First-principles data

transition-state theory on r²SCAN+rVV10 predicts that the reaction RuO4 → RuO3* + O* at a full inhibitor layer of 1-octanethiol (bound by OctSH → C8H17S* + ½ H2; 5.6 per nm²), less one molecule per cell, on TiN (100), bare (surface cell area 1.78 nm², p = 10 Pa) (remark: not checked against measurements; from a constrained structure, not a true saddle; the reference layer relaxed to a lower form; with estimated vibrations) has an Arrhenius Ea of the reaction from the adsorbed state at 250 °C of 1.00 eV, a log10 of the attempt frequency for reaction from the adsorbed state in s⁻¹ at 250 °C of 13.2, a log k (base 10, k in s⁻¹) for the surface reaction from the adsorbed state at 250 °C of 3.5, a base-10 logarithm of the reverse rate coefficient in s⁻¹ at 250 °C of 8.3 and a base-10 logarithm of the per-site forward rate in s⁻¹ at 250 °C, assuming no reverse reaction of 3.4. transition-state theory on ωB97M-V//r²SCAN+rVV10 predicts that the reaction O-H* + Ru(tmm)(CO)3 → O-Ru(CO)3(tmm·H)* (Ru(tmm)(CO)3 = tricarbonyl(trimethylenemethane)ruthenium) at a full inhibitor layer of benzoic acid (bound by PhCOOH + OH* → C7H5O2* + H2O; 3.4 per nm²), less one molecule per cell, on amorphous SiO2 with 4.1 OH per 100 Å² of surface (surface cell area 1.45 nm², p = 10 Pa) (remark: not checked against measurements; one patch of a glass that a learned potential made; the slab has a lower form; with estimated vibrations) has a log k (base 10, k in s⁻¹) for the surface reaction from the adsorbed state at 250 °C of -5.3. transition-state theory on r²SCAN+rVV10 gives the reaction Hf(NO3)4 → Hf(NO3)3* + NO3* at a full inhibitor layer of (dimethylamino)trimethylsilane (bound by SiMe3(NMe2) + H* → SiC3H9* + C2H7N; 2.5 per nm²), less one molecule per cell, on amorphous HfO2 with 6.7 OH per 100 Å² of surface (surface cell area 1.19 nm², p = 10 Pa) (remark: not checked against measurements; one patch of a glass that a learned potential made; with estimated vibrations) an Arrhenius Ea of the reaction from the adsorbed state at 250 °C of 0.43 eV, a log10 of the attempt frequency for reaction from the adsorbed state in s⁻¹ at 250 °C of 13.1, a log k (base 10, k in s⁻¹) for the surface reaction from the adsorbed state at 250 °C of 8.9, a base-10 logarithm of the reverse rate coefficient in s⁻¹ at 250 °C of 7.8 and a base-10 logarithm of the per-site forward rate in s⁻¹ at 250 °C, assuming no reverse reaction of 4.0. r²SCAN+rVV10 gives the reaction Hf(NMe2)4 → C8H23HfN4* + H* (by C-H scission; Hf(NMe2)4 = tetrakis(dimethylamido)hafnium) at a full inhibitor layer of (3-aminopropyl)triethoxysilane (bound by APTES → SiC7H18NO2* + C2H5O*; 1.3 per nm²) on bare W(110) (1.48 nm² cell) (remark: not checked against measurements; a product has no bond to the surface, and might desorb; the reference layer relaxed to a lower form) a reaction energy from the separated reactants to the adsorbed products of 0.14 eV. transition-state theory on r²SCAN+rVV10 gives bis(ethylcyclopentadienyl)ruthenium adsorbed on a full inhibitor layer of butyl(dimethylamino)dimethylsilane (bound by SiMe2(nBu)(NMe2) → SiC8H20N* + ½ H2; 1.9 per nm²) on bare Ru(0001) slab (surface cell area 1.57 nm², p = 10 Pa) (remark: not checked against measurements; with estimated vibrations) a log10 θeq of the intact molecule at 250 °C, neglecting reactions of -7.6. transition-state theory on rev-vdW-DF2//r²SCAN+rVV10 gives HfCl4 adsorbed on a full inhibitor layer of butanethiol (bound by BuSH → C4H9S* + H*; 3.6 per nm²), less one molecule per cell, on clean CoSi2(111) surface with Si-Co-Si trilayer termination (surface cell area 1.10 nm², p = 10 Pa) (remark: not checked against measurements; with estimated vibrations) a log10 θeq of the intact molecule at 250 °C, neglecting reactions of -8.0. r²SCAN+rVV10 gives the reaction [C2H4S2]H* + HfCl4 → [C2H4S2]HfCl3* + HCl at a full inhibitor layer of 1,2-ethanedithiol (bound by ethanedithiol → C2H5S2* + ½ H2; 6.1 per nm²) on bare Cu(111) slab (1.48 nm² supercell) (remark: not checked against measurements; an unconfirmed saddle) a transition-state energy relative to the separated reactants of 0.16 eV and an Ea from the adsorbed state of 0.88 eV.